Sc₂NbB₆ [P6/mmm] | hybrid DFT (HSE06) | density of states within about 0.2 eV of the Fermi energy: 0.135 states/eV per atom
Zn₂BiSbO₆ [R-3] | mBJ | average electron effective mass: 0.39 m0
Au₃Ni₅ [I-4m2] | DFT-PBEsol | heat of formation: 0.10 eV atom⁻¹
C₅H₄N₂O₂ [P2₁/m], uniaxial ε_[010] = -3%, ε⊥ = 0 | r²SCAN+D3(BJ) (remark: doubtful) | average electron effective mass: 2.98 m0